Within DFT (PBEsol), ScZn3AlO6 (R3m) is found to have a lattice parameter along the a axis of 3.213 Å, a length of lattice vector c of 41.14 Å, a mass density of 4.930 g/cc and a mean NN distance of 1.943 Å.